{"compound": "Cu8Si", "space_group": "I4/mmm", "method": "GFN1-xTB (tight binding)", "remark": "without LO-TO splitting", "top zone-centre optical mode [1/cm]": 184}
{"compound": "HfTe2", "space_group": "I-42d", "method": "DFT (PBEsol)", "mean atomic volume [Å³/atom]": 36.7}
{"compound": "NaAg2AlF6", "space_group": "Fm-3m", "system": "pressurized to 4.5 GPa", "method": "DFT (r2SCAN)", "remark": "doubtful", "hole effective mass m_h* harmonically averaged over directions [mₑ]": 2.938}
{"compound": "CaSiF6", "space_group": "R-3", "system": "-1% uniaxial strain along [0001]", "method": "hybrid DFT (HSE06)", "calculated minimum vertical band gap [eV]": 9.759, "median energy of optical transitions [eV]": 20.04}
{"compound": "SrCd5Bi4", "space_group": "P-3m1", "method": "DFT (r2SCAN)", "D_calc [g/cc]": 7.944, "nearest-neighbor distance averaged over all atoms [Å]": 3.058, "length of lattice vector a [Å]": 4.758, "unit-cell parameter c [Å]": 15.84, "average distance from the Cd site to its first coordination shell [Å]": 3.119}
{"compound": "ZnCdNbN3", "space_group": "Cm", "method": "DFT (r2SCAN)", "calculated VBM–CBM gap [eV]": 2.12}
{"compound": "GeSe2", "space_group": "I-42d", "system": "pressurized to 2 GPa", "experiment": "GeSe2 (amorphous) at ambient pressure: optical gap 2.2 eV (optical absorption)", "method": "DFT (PBEsol)", "remark": "doubtful: it relaxed to a cell whose proportions differ from the given one's by over 8%", "calculated VBM–CBM gap [eV]": 0.82}
{"compound": "TiRhPtCu", "space_group": "Pmmm", "method": "HISS", "remark": "without LO-TO splitting", "top zone-centre optical mode [1/cm]": 242}
{"compound": "SrCaPd2O6", "space_group": "Amm2", "system": "ε = -2.4% along [010], all other strain components zero", "method": "LAK", "hole effective mass m_h* harmonically averaged over directions [mₑ]": 2.159}
{"compound": "AgPdNiGa", "space_group": "Pmmm", "method": "HSE12s", "remark": "doubtful", "avg. Fermi velocity v_F [10⁵ m/s]": 6.235}
{"compound": "Ta3Nb2Rh", "space_group": "P4/mmm", "system": "under biaxial strain of -0.75% in the (001) plane", "method": "GAM", "mean density of states in a window of roughly ±0.2 eV centred on E_F [states/eV per atom]": 0.846}
{"compound": "CdH12TeO9", "space_group": "R3", "method": "G0W0+BSE", "E_B of the lowest-lying direct exciton [eV]": 1.605, "energy of the lowest optically active exciton [eV]": 5.620, "index of refraction n at a wavelength of 589 nm accounting for electron-hole attraction": 1.690}